Computed values

formula	case	method	remark	bond length F-Sn [Å]	height above the adsorbate-free surface's top heavy atom [Å]
hydroxylated α-Al$_{2}$O$_{3}$(0001) (15.3 bridging OH/nm²)	F atom (bonded to Sn; one of 2 alike) of intact adsorbed SnF4, surface concentration Γ = 0.73 nm⁻²	r2SCAN+rVV10	at best metastable, as a reacted form is lower; a bond of the surface opens	1.91	3.6